Cs3NiO2 (space group P42/mnm)
functional: LDA+SOC
net magnetic moment μ: 0.17 Bohr magnetons per atom

Al4CeIrSn2 (space group No. 123)
functional: LDA
net magnetic moment μ: 0.11 Bohr magnetons per atom

CoNi4Ru2 (space group No. 44)
functional: HSE06
net magnetic moment μ: 1.19 Bohr magnetons per atom

AsCo2Ni9 (space group No. 123)
functional: v2-sregTM
net magnetic moment μ: 0.71 Bohr magnetons per atom

F6LiRbRh (space group No. 149)
functional: TASK
net magnetic moment μ: 0.11 Bohr magnetons per atom

VHf2NbO8 (space group Cmm2)
functional: LDA+U
net magnetic moment μ: 0.17 Bohr magnetons per atom

CaFeGeO6Sr (space group No. 216)
functional: AM05
net magnetic moment μ: 0.38 Bohr magnetons per atom

AuCo2PdPt4 (space group No. 99)
functional: LDA (VWN)
net magnetic moment μ: 0.62 Bohr magnetons per atom

LaNiO3Rb (space group No. 12)
functional: r2SCAN
net magnetic moment μ: 0.00 Bohr magnetons per atom

BiNdOS2 (space group No. 129)
functional: HSE06+D3(BJ)
net magnetic moment μ: 0.60 Bohr magnetons per atom

F6MgMo (space group No. 225)
functional: PBEsol
net magnetic moment μ: 0.25 Bohr magnetons per atom

S8TaV2W (space group No. 156)
functional: LDA
net magnetic moment μ: 0.10 Bohr magnetons per atom